Au2RuBr6 (gold ruthenium bromide) (R-3), cell parameters taken from Ag2RuBr6 by DFT-HSE06 => density of states within about 0.2 eV of the Fermi level 0.505 states/eV per atom, spin polarisation near the Fermi level -97.17 %, largest spin moment on one atom 0.835 μB
SrZnInSi2 (Imm2) by HISS => density of states within about 0.2 eV of the Fermi level 0.176 states/eV per atom
SrZn2SnSi (strontium zinc tin silicide) (I4mm) by HSE12s => density of states within about 0.2 eV of the Fermi level 0.190 states/eV per atom
intermetallic MnIr7 (Fm-3m) by PBEsol+SOC (remark: not the ground state) => density of states within about 0.2 eV of the Fermi level 0.993 states/eV per atom, largest spin moment on one atom 2.728 μB, largest orbital moment on one atom, in size 0.133 μB